orthorhombic columbium (Fddd) was studied in PET-OMAD-S (machine-learned potential), where its energy relative to bcc equals 134.9 meV atom⁻¹.